GGA-PBEsol predicts that the (11-20) surface plane of hexagonal Y2O2S (slab thickness = 7.5 Å) has a mean distance to the nearest neighbour of 2.272 Å, a distance between the film's outermost nuclei of 5.869 Å and a shortest distance between two atoms of 2.124 Å.
PW91 predicts that the (010) surface of TiSi (Cmmm) (16.5 Å film) has a work function of 3.61 eV.
r²SCAN gives In replacing Sn (InSn) (next to 3 Au and 3 Cu) in Au-Cu-Sn compound Au3CuSn4 (P-3m1, trigonal) (1 of 16 replaced) a substitution energy of -0.32 eV.
GGA-PBEsol predicts that manganese cadmium silicide (Mn2CdSi) (P4/mmm, tetragonal) has a density of states within about 0.4 eV of the Fermi level of 0.637 states/eV per atom, a spin polarisation near the Fermi level of -40.73 % and a largest spin moment on one atom of 2.246 μB.
GGA-PBEsol gives lithium lanthanum silicide (LiLa5Si4) (Amm2, orthorhombic) a volume of 26.5 Å³ per atom.
MACE-MPA-0 (machine-learned potential) predicts that Ge replacing Ga (GeGa) (site 2 of 2) in gallium aluminum arsenide (Ga3AlAs4) (P-42m, tetragonal) (-1.2% biaxial strain in the (001) plane, 1/12 doping) has a substitution energy of 0.91 eV.
GGA-PBEsol gives the (11-20) surface plane of strontium copper antimonide (SrCuSb) (P63/mmc, hexagonal) (slab thickness = 8.9 Å) an ionization potential of 3.69 eV.
PBE+D3(BJ) predicts that a two-dimensional (2D) nanosheet of Y2C2IBr (Cm, monoclinic) (number of layers: 1) (remark: doubtful) has a work function of 4.33 eV.